DFT results

A (0001) film of Ba3GaN3 (thickness: approx. 8 Å, indexing: ordered cell, substitution: Al for outermost Ga) was studied in r²SCAN, where its ionization potential equals 2.93 eV.

Within DFT-LDA, a (001) film of silicon(IV) oxide (approximately 9 Å thick, with Se on the outermost O sites) is found to have an ionization potential of 6.65 eV.

The (010) surface of gudmundite (FeSbS) (5.8 Å thick) was studied in GGA-PBE (remark: doubtful), where its ionization potential equals 4.84 eV.

The (11-20) surface of HfSiC2 (space group R3m, no. 160) (11.5 Å thick) was studied in HSE06@PBE, where its ionization potential equals 4.00 eV.